First-principles data

At the transition-state theory on rev-vdW-DF2//r2SCAN+rVV10 level, the reaction SiH2Cl2(g) → SiHCl2* + H* (dissociative adsorption) at the two atoms of one dimer (bare Ge and bare Ge) on clean Ge0.875Sn0.125(001)-(2×1) at the in-plane lattice constant of Ge (−1.9% strain) (2.56 nm² supercell) (remark: r2SCAN+rVV10 missed its lab check on barriers; one random arrangement of the alloy) shows a decadic logarithm of the rate per available site in 1/s, from the gas phase over the barrier, at 1 Torr and 300 °C of -1.4, a decadic logarithm of the rate per available site in 1/s, from the gas phase over the barrier, at 1 Torr and 400 °C of -1.0, a decadic logarithm of the rate per available site in 1/s, from the gas phase over the barrier, at 1 Torr and 500 °C of -0.7, a lg(k/s⁻¹), adsorbed state → TS, at 300 °C of 6.9, a lg(k/s⁻¹), adsorbed state → TS, at 400 °C of 7.6 and a lg(k/s⁻¹), adsorbed state → TS, at 500 °C of 8.2.